Q: What does DFT-PBEsol give for a lone Ru adatom on the Mn-alloyed Cu(100) surface, with Mn in 25% of top-layer sites (remark: the same calculation in r2SCAN+rVV10 missed its lab check on metal adatoms; functionals disagree on its spin; the added element's arrangement is assumed)?
A: The adsorption energy referenced to the isolated gas-phase atom (negative if bound) is -5.250 eV.